Within r2SCAN+D4, Te$_{2}$SO$_{7}$ (#31) is found to have an energy of exfoliation of 43.7 meV/Å² and an E$_{exf}$ (no vdW term) of 29.5 meV/Å².